First-principles data

[TASK] InFeNAs (R3m): DOS near E_F (about ±0.2 eV) = 0.474 states/eV per atom, largest local magnetic moment (spin contribution) = 3.526 μ_B
[DFT (r2SCAN)] LiAlC2O6 (R-3): direction-averaged lattice contribution to the thermal conductivity at 300 K = 11.87 W/(m·K), κ_L (⊥ c, 300 K) = 15.27 W/(m·K), lattice contribution to the c-axis thermal conductivity at 300 K = 5.085 W/(m·K), isotopically pure lattice thermal conductivity κ_pure at 300 K, averaged over x, y and z = 11.94 W/(m·K)
[SCAN+rVV10] Mg₂STe (#156): V/N = 27.4 Å³ per atom
[SevenNet-0 (machine-learned potential)] Sn₃Si₇ (#119): V/N = 24.0 Å³ per atom
[PET-OMat-S (machine-learned potential)] Al₄NiPtRh₂ (#166): formation energy = -0.91 eV per atom
[hybrid DFT (HSE06)] GaYO₂Se (#99): calculated minimum direct energy gap = 2.168 eV, Hill shear modulus = 55.94 GPa, VRH Young's modulus = 143.6 GPa, elastic modulus C11 = 199.2 GPa, elastic modulus C12 = 99.84 GPa, elastic modulus C13 = 54.84 GPa
[mBEEF] AgPtSr₂N (#123): DOS near E_F (about ±0.2 eV) = 0.363 states/eV per atom
[DD-r2SCANH] beta-silicon nitride, -1% uniaxial strain parallel to [0001]: calculated minimum direct energy gap = 7.370 eV; vs experiment: unstrained Si3N4 (γ, spinel, Fd-3m): band gap = 5.05 eV
[DFT (r2SCAN)] Be5STe4 (Imm2): V/N = 20.8 Å³ per atom
[DFT (r2SCAN)] MgCdO2 (R-3m), +2% biaxial strain in the (0001) plane: E_strain = 7.488 meV/atom, half-trace of the in-plane stress tensor (compression negative) = 5.423 GPa
[DFT (PBEsol)] In₂Ag₂Sb (#164): V/N = 23.5 Å³ per atom
[r2SCAN+D3(BJ)] AlIn₃Sc₂N₆ (#12): V/N = 11.4 Å³ per atom
[hybrid DFT (HSE06)] B2 cobalt aluminide (remark: without LO-TO splitting): maximum zone-center phonon frequency (no LO-TO splitting) = 341 cm⁻¹
[DFT (PBEsol)] TaNa₃SSe₃ (#160): elastic modulus C44 = 6.37 GPa, ω_max(Γ) of the simulation cell = 419.4 cm⁻¹, Hill-averaged Poisson ratio = 0.316, isotropic aggregate V_P = 2.237 km s⁻¹, polycrystalline transverse sound velocity = 1.162 km s⁻¹, elastic Debye temperature θ_D = 109.9 K
[DFT (PBEsol)] YKSSe (#160) (remark: without LO-TO splitting): maximum zone-center phonon frequency (no LO-TO splitting) = 255 cm⁻¹
[DFT (PBEsol)] AuBO₂ (#69): formation energy = -1.36 eV per atom